oxygen interstitial close to the amorphous Al2O3/amorphous SiO2 interface, 2.7 Å from interface 1 in a-Al2O3, coordinated by 1 Al and 1 Si in the 0 charge state and by 3 Al in the -2 charge state
functional: r2SCAN meta-GGA
remark: one site in one model; a metastable level in HSE06; the defect moves or rebonds away from this site; its depth differs with its charge; the same calculation in HSE06 missed its lab check
transition level above valence band of amorphous Al2O3 (0/-1): 0.92 eV